First-principles data

## monoclinic La2RuAgZn (P21/m)
r2SCAN meta-GGA results
absorption of a small sphere in water (400 to 700 nm): 15 μm²/μm³
absorption of a small sphere in water (700 to 1350 nm): 5.0 μm²/μm³

## triclinic CsTiPS5 (P-1)
r2SCAN+rVV10 shifted to the HSE06 gap results
computed onset above band gap: 0.23 eV
onset of direct absorption at 10 per μm: 2.62 eV
direct absorption at 589 nm: 0.00 per μm
efficiency of an ideal solar cell 0.5 μm thick by direct absorption: 14.1 %

## Mg2Ni2Cu (P4/mbm)
r2SCAN meta-GGA results
energy of formation: -0.05 eV/atom

## Ga2BiSb (I-42d)
r2SCAN+rVV10 results
mean Bader charge (Ga): 0.32 e
mean Bader charge (Bi): -0.28 e
mean Bader charge (Sb): -0.36 e

## trigonal CsMnPuCl6 (P312)
r2SCAN+U results
quadrupole coupling size (Mn): 2.43 MHz
highest NQR line (Mn): 0.672 MHz
field gradient Vzz (Cl): -4.83 ×10²¹ V/m²
field gradient's asymmetry (Cl): 0.55
quadrupole coupling size (Cl): 9.53 MHz
highest NQR line (Cl): 5.00 MHz

## KNa2SbI6 (R3)
r2SCAN+rVV10 results
mean Bader basin volume (K): 22.6 Å³
mean Bader basin volume (Na): 10.2 Å³
mean Bader basin volume (Sb): 23.4 Å³
mean Bader basin volume (I): 54.8 Å³

## monoclinic Ba4PtN (C2/m)
r2SCAN+rVV10 results
remark: metallic, and in good metals electrons carry most of the heat
bulk over shear modulus: 3.28
longitudinal sound speed: 2.21 km/s
transverse sound speed: 1.03 km/s
mean sound speed: 1.16 km/s
Debye temperature: 101 K
minimum lattice thermal conductivity: 0.20 W/(m K)

## CrHfN2 (R-3m)
r2SCAN meta-GGA results
plasma frequency: 5.55 eV
rms Fermi velocity: 7.49 ×10⁵ m/s
resistivity times mean free path: 12.5 ×10⁻¹⁶ Ω m²
lowest plasma frequency: 5.49 eV
highest plasma frequency: 5.66 eV
resistivity times mean free path along best axis: 12.2 ×10⁻¹⁶ Ω m²

## Mg7Bi (P-6m2)
r2SCAN meta-GGA results
interband ε2 (3 eV): 6.3
interband ε2 (5 eV): 1.3

## rhombohedral Sm6RuO12 (R-3)
r2SCAN meta-GGA results
nearest neighbours (Ru–O): 1.95 Å
nearest neighbours (Sm–O): 2.25 Å

## LaIn2Sb2 (Cmcm)
r2SCAN+rVV10 results
plasma frequency: 4.35 eV
rms Fermi velocity: 8.84 ×10⁵ m/s
resistivity times mean free path: 24.9 ×10⁻¹⁶ Ω m²
lowest plasma frequency: 1.27 eV
highest plasma frequency: 5.32 eV
resistivity times mean free path along best axis: 16.0 ×10⁻¹⁶ Ω m²

## orthorhombic Ba2MnScTe5 (Cmc21)
HSE06 hybrid DFT results
computed band gap: 0.00 eV

## monoclinic MnRh2Zn6 (C2/m)
r2SCAN meta-GGA results
remark: metallic, and in good metals electrons carry most of the heat
bulk over shear modulus: 2.63
longitudinal sound speed: 4.75 km/s
transverse sound speed: 2.38 km/s
mean sound speed: 2.67 km/s
Debye temperature: 332 K
minimum lattice thermal conductivity: 0.92 W/(m K)

## hexagonal Pd2Pt6Cu (P-6m2)
r2SCAN meta-GGA results
absorption of a small sphere in water (400 to 700 nm): 13 μm²/μm³
absorption of a small sphere in water (700 to 1350 nm): 2.3 μm²/μm³

## tetragonal Y5Rh2Sb (I4/mcm)
r2SCAN meta-GGA results
mean Bader charge (Y): 1.39 e
mean Bader charge (Rh): -2.41 e
mean Bader charge (Sb): -2.15 e

## tetragonal K2CoBr5 (I4mm)
r2SCAN+U+rVV10 results
site moments (Co): 2.32 μB